Calculated properties

Mo1 O6 U1 (R3, no. 146) by DFT-r2SCAN => high-frequency dielectric constant ε∞ 7.53
As1 Cu1 Na2 (Cmcm, no. 63) by DFT-r2SCAN => high-frequency dielectric constant ε∞ 9.44